DFT results

crystal, symmetry, case, functional, remark, result
Al7BN8, Cm, "Ga_Al center, an ordered alloy, on the 4b site with 4 N neighbours at a mean 1.90 Å", HSE06, this charge state isn't settled, "distance from the Ga atom to its nearest neighbour, N (charge +2) 1.84 Å; displacement of the Ga atom from the lattice site (charge +2) 0.19 Å; distance from the Ga atom to its nearest neighbour, N (charge 0) 1.90 Å; displacement of the Ga atom from the lattice site (charge 0) 0.01 Å; distance from the Ga atom to its nearest neighbour, N (charge -2) 1.90 Å; displacement of the Ga atom from the lattice site (charge -2) 0.02 Å"
Si2CN4, Aea2, Ga_Si center, r2SCAN, -, "distance from the Ga atom to its nearest neighbour, N (charge 0) 1.86 Å; displacement of the Ga atom from the lattice site (charge 0) 0.05 Å; distance from the Ga atom to its nearest neighbour, N (charge -1) 1.87 Å; displacement of the Ga atom from the lattice site (charge -1) 0.13 Å"